First-principles data

We ran r²SCAN+rVV10 on YKAs2O7 (C2) and found that its volume is 15.1 Å³/atom.
We ran r²SCAN+rVV10 on SrKPS4 (Pnma) and found that its formation energy is -1.37 eV/atom.